First-principles data

NH₂/NH-terminated β-Si₃N₄(0001) with 6.0 NH₂ nm⁻² and 6.0 NH nm⁻², Si atom (in Cl5H5HfN3Si2; bonded to 3 Cl and Si) of the adsorbed product of the step Hf-N-H* + Si2Cl6 → Hf-N-Si(SiCl3)Cl2* + HCl (earlier: HfCl4 binds at N-H and loses Cl as HCl, then NH3 replaces the grafted group's Cl with NH2, releasing HCl (three times); SiCl3 = trichlorosilyl), coverage 0.67 per nm² by HSE06 ΔSCF on r2SCAN+rVV10 geometries (remark: its lab check passed, but had no case like this; the product may have lower forms) → core-level Si 2p3/2 binding energy (from the vacuum level of the adsorbate-free surface, calibrated to one measured line) 106.06 eV, core-level Si 2p3/2 binding-energy shift (relative to the substrate's own line) 1.38 eV
pristine C54 TiSi₂(001), Si atom (bonded to 2 Cl, and to 2 Si and 2 Ti of the surface) of intact adsorbed SiCl2, coverage 0.64 per nm² by RPBE ΔSCF on r2SCAN+rVV10 geometries (remark: its lab check passed, but had no case like this; the thin slab distorts; the surface is metastable, as it has a lower form; at best metastable, as a reacted form is lower) → core-level Si 2p3/2 binding energy (from the Fermi level, calibrated to one measured line) 100.46 eV, core-level Si 2p3/2 binding-energy shift (relative to the substrate's own line) 1.38 eV
fluorinated monoclinic HfO₂(1̄11) surface (18.3 F/nm²), Si atom (bonded to 3 H and N) of intact adsorbed SiH3(NiPr2), coverage 0.76 per nm² by r2SCAN ΔSCF on r2SCAN+rVV10 geometries (remark: its lab check passed, but had no case like this; the surface is metastable, as it has a lower form; a bond of the surface opens) → core-level Si 2p3/2 binding energy (from the vacuum level of the adsorbate-free surface, calibrated to one measured line) 106.84 eV
adsorbate-free 4H-SiC(112̄0) surface, surface Si atom (bonded to 3 C, and to Cl of the adsorbate; 0.1 Å below the adsorbate-free surface's top heavy atom; Si-C 1.78 to 1.87 Å, Si-adsorbate Cl 2.21 Å) beside intact adsorbed HfCl4, coverage 0.93 per nm² by r2SCAN ΔSCF on r2SCAN+rVV10 geometries (remark: its lab check passed, but had no case like this) → core-level Si 2p3/2 binding energy (from the vacuum level of the adsorbate-free surface, calibrated to one measured line) 106.26 eV, core-level Si 2p3/2 binding-energy shift (relative to the substrate's own line) 0.73 eV, initial-state part of the Si 2p3/2 shift (relative to the substrate's own line) 0.61 eV, final-state (screening) part of the Si 2p3/2 shift (relative to the substrate's own line) 0.12 eV
NH₂-terminated α-cristobalite SiO₂(101) (4.9 NH₂/nm²), surface Si atom (bonded to 3 O, and to O of the adsorbate; 1.5 Å below the adsorbate-free surface's top heavy atom) beside reacted atomic O (turned into H2NO (with NH2 from the slab, on Si)), coverage 0.61 per nm² by PBEsol ΔSCF on r2SCAN+rVV10 geometries (remark: its lab check passed, but had no case like this; one of several forms of this termination; the surface is metastable, as it has a lower form; other products may be lower) → core-level Si 2p3/2 binding energy (from the vacuum level of the adsorbate-free surface, calibrated to one measured line) 106.82 eV, core-level Si 2p3/2 binding-energy shift (relative to the substrate's own line) 0.03 eV
(2×1)-reconstructed Si(100) surface with one Si–OH and one Si–H per dimer, all Si–OH on the same side of the row, surface Si atom (bonded to H and 2 Si, and to C of the adsorbate; 1.4 Å below the adsorbate-free surface's top heavy atom) beside reacted HCHO (inserted into a surface Si-Si bond), coverage 0.85 per nm² by PBEsol ΔSCF on r2SCAN+rVV10 geometries (remark: the surface is metastable, as it has a lower form; other products may be lower) → core-level Si 2p3/2 binding energy (from the vacuum level of the adsorbate-free surface, calibrated to one measured line) 104.08 eV, core-level Si 2p3/2 binding-energy shift (relative to the substrate's own line) 0.37 eV
clean MgO(100) surface, Si atom (bonded to H and 3 Cl, and to O of the surface) of intact adsorbed SiHCl3, coverage 0.71 per nm² by PBEsol ΔSCF on r2SCAN+rVV10 geometries (remark: its lab check passed, but had no case like this; a bond of the surface opens) → core-level Si 2p3/2 binding energy (from the vacuum level of the adsorbate-free surface, calibrated to one measured line) 106.96 eV
bare Al(111), Si atom (bonded to 3 H and N) of intact adsorbed SiH3(NMe2), coverage 0.91 per nm² by r2SCAN ΔSCF on r2SCAN+rVV10 geometries (remark: its lab check passed, but had no case like this) → core-level Si 2p3/2 binding energy (from the Fermi level, calibrated to one measured line) 101.83 eV
clean c-TaN(100) with a distorted structure, Si atom (in C3H9Si; bonded to 3 C, and to N of the surface) of reacted SiMe3(OMe) (split into C3H9Si (on N) and CH3O (on Ta)), coverage 0.65 per nm² by PBEsol ΔSCF on r2SCAN+rVV10 geometries (remark: its lab check passed, but had no case like this; the thin slab distorts; the surface is metastable, as it has a lower form; the slab is probably too thin, so it may be 0.4 eV off; other products may be lower) → core-level Si 2p3/2 binding energy (from the Fermi level, calibrated to one measured line) 101.24 eV
bare Ta(110) slab, Si atom (in C3H9Si; bonded to 3 C, and to 3 Ta of the surface) of the adsorbed product of the step SiHMe3 → SiMe3* + H*, coverage 0.81 per nm² by RPBE ΔSCF on r2SCAN+rVV10 geometries (remark: its lab check passed, but had no case like this; the product may have lower forms) → core-level Si 2p3/2 binding energy (from the Fermi level, calibrated to one measured line) 99.85 eV
pristine (010) facet of Pnma NiSi (smallest lattice constant b), surface Si atom (bonded to 4 Ni and Si, and to F of the adsorbate; 0.1 Å above the adsorbate-free surface's top heavy atom; one of 2 alike) beside reacted SF4 (split into F2S (on Ni) and 2 × F (on Si)), coverage 0.89 per nm² by r2SCAN ΔSCF on r2SCAN+rVV10 geometries (remark: its lab check passed, but had no case like this; the thin slab distorts; the surface is metastable, as it has a lower form; other products may be lower) → core-level Si 2p3/2 binding energy (from the Fermi level, calibrated to one measured line) 100.07 eV, core-level Si 2p3/2 binding-energy shift (relative to the substrate's own line) 0.50 eV, initial-state part of the Si 2p3/2 shift (relative to the substrate's own line) 0.21 eV, final-state (screening) part of the Si 2p3/2 shift (relative to the substrate's own line) 0.29 eV
adsorbate-free (100) surface of Si₀.₅Ge₀.₅ with p(2×2)-ordered tilted dimers, surface Si atom (bonded to Si and 2 Ge, and to S of the adsorbate; 0.7 Å below the adsorbate-free surface's top heavy atom) beside intact adsorbed H2S, coverage 0.82 per nm² by PBEsol ΔSCF on r2SCAN+rVV10 geometries (remark: its lab check passed, but had no case like this; one random arrangement of the alloy; at best metastable, as a reacted form is lower) → core-level Si 2p3/2 binding energy (from the vacuum level of the adsorbate-free surface, calibrated to one measured line) 104.80 eV, core-level Si 2p3/2 binding-energy shift (relative to the substrate's own line) 0.51 eV